amorphous InGaZnO4, O atom (bonded to 1 In, 1 Ga and 2 Zn; 2.90 Å from the defect) at interstitial H (charge +1; as a hydroxyl; nearest metals Zn at 2.3 Å, Zn at 2.4 Å, Zn at 2.5 Å, In at 2.5 Å and In at 2.7 Å) | HSE06 on r²SCAN geometries (remark: such values missed their lab check; a learned potential made the glass) | ¹⁷O NMR quadrupolar coupling parameter C_Q: -2.95 MHz
amorphous SiO2 surface bearing 4.1 OH groups per nm², reaction O-H* + MoCl5 → O-MoCl4* + HCl at a full inhibitor layer of (3-aminopropyl)triethoxysilane (bound by APTES + H* → SiC7H18NO2* + C2H6O; 1.4 per nm²), in-plane cell area 1.45 nm² | rev-vdW-DF2//r²SCAN+rVV10 (remark: not checked against measurements; one patch of a glass that a learned potential made; the separated products may be too high; the slab has a lower form) | ΔE, separated reactants → separated products: 0.33 eV